Calculated properties

G0W0@ωB97X-D3(BJ)//ωB97X-D3(BJ) run on gaseous WO2Br, name: bromodioxotungsten (remark: not checked against measurements) finished: E_B of occupied level 13 (numbered from the HOMO, degenerate levels grouped) = 24.7 eV, E_B of occupied level 14 (numbered from the HOMO, degenerate levels grouped) = 28.7 eV, E_B of occupied level 15 (numbered from the HOMO, degenerate levels grouped) = 29.1 eV
harmonic transition-state theory on RPBE//rev-vdW-DF2 run on reaction Ru(acac)3* → Ru(CH3C(O)CC(CH3)O)(acac)2* + H* on Al-terminated RuAl(100) precovered with 4.3 C2H5 per nm², 1.61 nm² cell, acac: acetylacetonate (remark: may be too fast, as any rise to the separated fragments isn't counted; the reactant is unbound in this method, so this means little) finished: log10 of the forward rate coefficient in s⁻¹ at 200 °C = -5.9, log10 of the forward rate coefficient in s⁻¹ at 300 °C = -2.5, log10 of the forward rate coefficient in s⁻¹ at 400 °C = -0.1
DFT (PBEsol) run on hydroxylated α-cristobalite SiO₂(101) (single silanols, 4.9 OH/nm²), band of the umbrella of CH3 bonded to N (6 modes per cell) at the reacting site after the step Ge-O-H* + Hf(NMe2)4 → Ge-O-Hf(NMe2)3* + HNMe2 (earlier: GeCl4 binds at O-H and loses Cl as HCl, then H2O replaces the grafted group's Cl with OH, releasing HCl (three times)), slab model with a cell area of 1.6 nm² (remark: not checked against measurements; the product may have lower forms) finished: infrared intensity I_⊥ (per cell, field perpendicular to the surface plane) = 4.7 km/mol
rev-vdW-DF2 run on Pt(CH3)3Cp adsorbed on Si-terminated PtSi(011) (axes b < a < c) precovered with 15.8 Si per nm², periodic surface cell of 1.58 square nanometres (remark: the search may have missed a lower arrangement of the layer) finished: d_max(Pt-C) within the adsorbate = 2.35 Å, longest intra-adsorbate C-C bond length = 1.44 Å
r2SCAN-D4//ωB97X-D3(BJ) run on gas-phase dissociative ionization e⁻ + TeMe(NHtBu) → Te(NHtBu)⁺ + CH3 + 2 e⁻ (remark: not checked against measurements; a ground state's spin is unsure) finished: thermodynamic threshold energy at 0 K = 9.33 eV
r2SCAN on HSE06 geometries run on bixbyite yttrium sesquioxide, N_O-N_O pair, charge +3, spin 1/2, about C1 symmetry, nucleus: Y with 4 O at 2.15 to 2.19 Å and 2 N at 2.42 Å, 2.42 Å from the atom with the most spin (remark: the isotropic part lacks core polarization) finished: isotropic part of the ⁸⁹Y hyperfine tensor = 8.84 MHz, ⁸⁹Y dipolar hyperfine coupling constant T (A∥ = A_iso + 2T) = -4.70 MHz
r2SCAN meta-GGA run on Bi2O2Se (space group I4/mmm), (101) surface, anti-ThCr2Si2-type structure, 18.6 Å slab, relaxed in the 1×1 cell, cut between atomic planes 1.10 Å apart, with Bi outermost on both sides, for the Se atom 1.06 Å below the outermost atom finished: outward relaxation relative to the bulk-terminated position = 0.03 Å, lateral displacement relative to the bulk-terminated position = 0.02 Å, net Bader charge = -0.95 e, shortest selenium-bismuth distance = 2.915 Å
HSE06-D3(BJ)//r2SCAN+rVV10 run on otherwise H-covered InN(0001), reaction H2O(g) + Cl* → OH* + HCl(g) (exchange with a surface group; the molecule's H atom bonds to the surface group's Cl atom, and the rest of the molecule stays on the surface) at a surface In atom, H on three top atoms in four, a neighbouring In bears H, 1.30 nm² cell (remark: not checked against measurements) finished: binding energy before reaction (negative if bound) = -1.35 eV, reaction energy after desorption of the gaseous product, relative to the separated reactants = 0.83 eV
LAK ΔSCF on r2SCAN geometries run on amorphous In-Ga-Zn oxide (In:Ga:Zn = 1:4:1), O atom (of a hydroxyl; neighbours Ga at 2.08 Å (which has 5 O), In at 2.18 Å (5 O), In at 2.38 Å (6 O); H at 0.989 Å; 0.99 Å from the defect) at interstitial H (charge +1; as a hydroxyl; nearest metals Ga at 2.4 Å, Zn at 2.5 Å, In at 2.6 Å, In at 2.8 Å and Zn at 3.4 Å) (remark: a learned potential made the glass; without the cell's charged background, about 0.2 eV higher per unit of positive charge) finished: O 1s core-level binding energy shift relative to the O average in the defect-free film = 1.74 eV
ωB97X-D3(BJ) run on gas-phase adduct of NbF₅ with CH₃CH₂OH preceding protonolysis to Nb(CH₃CH₂O)F₄ and HF, total electron spin 0 finished: d(Nb–F) for the bond broken by the reaction = 1.88 Å, Nb–F Mayer BO (bond cleaved in the reaction) = 0.88, d(H–O) for the bond broken by the reaction = 0.97 Å, H–O Mayer BO (bond cleaved in the reaction) = 0.94, r(Nb–O) for the bond made in the reaction = 2.25 Å, niobium-oxygen bond order from Mayer analysis for the bond that the reaction forms = 0.30
optB86b-vdW run on bilayer with ZrS₂ below and SnSSe above, AbC CaB stacking, SnSSe layered S-Sn-Se from the bottom, stacking listed bottom to top, anions in uppercase, layers strained to a common in-plane lattice constant (remark: not checked against measurements; sensitive to the choice of valence shells) finished: energy difference ΔE from the AbC AbC configuration = 81.62 meV per unit cell, interlayer distance between facing atomic planes = 3.543 Å
TASK run on Ge-for-Ga substitution at a Ga dangling bond with three N back-bonds near the interface of Si₃N₄ on polar Al₀.₂₅Ga₀.₇₅N surfaces, within Al₀.₂₅Ga₀.₇₅N at 0.6 Å from interface 1, formed by Si₃N₄ and the metal-polar (0001) surface of Al₀.₂₅Ga₀.₇₅N (remark: one site in one model; the same calculation in HSE06 missed its lab check) finished: E(+2/+1) − E_V, with E_V of Al₀.₂₅Ga₀.₇₅N = 0.85 eV, E(+1/0) − E_V, with E_V of Al₀.₂₅Ga₀.₇₅N = 1.23 eV